{"compound": "low quartz (SiO2)", "system": "palladium on the silicon site (PdSi), net spin moment: 2 μB for charge 0, 1 μB for charge -1, metastable defect configuration for charge 0", "method": "DD-r²SCAN", "remark": "a lower state was found", "(0/1-) level relative to the valence band maximum [eV]": 4.00, "(0/1-) level's depth below the conduction band minimum [eV]": 6.58}